Calculated properties

compound, space group, experiment, functional, bulk modulus [GPa]
hexagonal iron(II) sulfide, P-62m, "FeS (troilite): bulk modulus = 82 GPa (single crystal, isothermal, diamond-anvil XRD)", r²SCAN+rVV10, 98
V(AsO3)(O2), Cc, -, r²SCAN, 14
Mn2F5, Cmmm, -, r²SCAN+U, 86
orthorhombic HgCs2S2, Pbam, -, r²SCAN+rVV10, 18
W3CrPt8, Fmmm, -, r²SCAN, 287
orthorhombic Zn2Ni2H, Cmce, -, r²SCAN, 152
triclinic Mo5Ru3Na3O24, P1, -, r²SCAN+U, 98
rhombohedral BiGeTe3, R3m, -, r²SCAN+rVV10, 34